DFT results

Q: What does DFT-HSE06 give for silicon on a lattice site neighboring boron on a lattice site (Si_C–B_C) in diamond (C) (charge 0, spin 1/2, about C3v symmetry, nucleus: C with 4 C at 1.53 to 1.54 Å, 3.71 Å from the atom with the most spin, mean of 3 alike)?
A: The principal ¹³C hyperfine coupling constant of smallest magnitude is 6.30 MHz, the A(¹³C) principal value (second largest in magnitude) is 6.42 MHz, the largest-magnitude principal value of the ¹³C hyperfine tensor is 12.0 MHz and the core-polarization contribution to the ¹³C isotropic hyperfine coupling constant is -1.53 MHz.

Task: estimate the DFT-HSE06 result for magnesium replacing silicon neighboring carbon on the silicon site (Mg_Si–C_Si) in 4H-SiC (space group #186) (4H polytype, charge +1, spin 3/2, on the hexagonal site of Si and the quasi-cubic site of Si, about Cs symmetry, nucleus: C with 3 Si at 1.85 to 1.86 Å and 1 Mg at 2.13 Å, 3.15 Å from the atom with the most spin, mean of 2 alike).
Answer: principal ¹³C hyperfine coupling constant of smallest magnitude -0.18 MHz, A(¹³C) principal value (second largest in magnitude) 1.14 MHz, largest-magnitude principal value of the ¹³C hyperfine tensor 41.5 MHz and core-polarization contribution to the ¹³C isotropic hyperfine coupling constant -16.4 MHz